β-Si3N4 (P63/m), Ge on Si's site, neutral | PBEsol | distance from Ge to N (the 4 nearest N) 1.84 Å | stretching force constant between Ge and N (the 4 nearest N) 16.3 eV/Å²
wurtzite gallium(III) nitride, germanium atom occupying a gallium lattice site (Ge_{Ga}), in the q = +1 charge state | r²SCAN | distance from Ge to N (the 4 nearest N) 1.89 Å | stretching force constant between Ge and N (the 4 nearest N) 11.8 eV/Å²